DFT results

BeTe(110) (F-43m)/K2HgO2(001) (I4/mmm) heterostructure by r2SCAN+rVV10 with HSE06 band edges → valence-band edge of BeTe above that of K2HgO2 -1.03 eV, conduction-band edge of BeTe above that of K2HgO2 -1.93 eV